Simulation summary

ordered Mg0.5Hg0.5Se [I-42d, tetragonal]; DD-r²SCANH with spin-orbit coupling; excess of the least direct gap over the band gap by DD-r2SCANH 0.00 eV
thallium(0001) coating on Al-terminated Nb2AlC(0001); r²SCAN+rVV10; work of separation 1.43 J/m²; work of adhesion (at most twice the metal's surface energy) 0.938 J/m²; contact angle 0 degrees; spacing 2.56 Å
L21 ScAu2In; r2SCAN; net moment 0.00 μB per atom
zinc sulfide (110) [F-43m] with an YbHg(110) [Pm-3m] overlayer; r²SCAN+rVV10; shortest distance across 2.78 Å; interface dipole -1.39 eV